{"compound": "α-cristobalite SiO2(101) with 4.9 single silanols per nm²", "system": "reaction O-P(NMe2)2* + H2O → O-P(NMe2)(OH)* + HNMe2 (co-reactant's ligand exchange; following O-H* + P(NMe2)3 → O-P(NMe2)2* + HNMe2; the grafted P is bonded to one O of the surface), 1.63 nm² cell", "method": "rev-vdW-DF2//r2SCAN+rVV10", "remark": "r2SCAN+rVV10 missed its lab check on barriers; a higher saddle may lie on the way; a lower path may exist", "activation energy from the adsorbed state [eV]": 1.48, "energy of the activated complex with the isolated reactants taken as zero [eV]": 0.72, "reverse barrier from the adsorbed products [eV]": 1.52}